First-principles data

Sc2Zr3N4 (P-3m1), substitutional Ti on the Sc site (TiSc), 1 in 8
functional: hybrid DFT (HSE06)
remark: doubtful
total magnetization of the cell: 0.960 Bohr magnetons

Ag8Al (I4/mmm), (001) surface, 4.1 Å film
functional: SG4
remark: doubtful: the k-mesh, or the interpolation on it, may be too coarse
D(E) averaged from about 0.2 eV below to about 0.2 eV above E_F: 0.267 states/eV per atom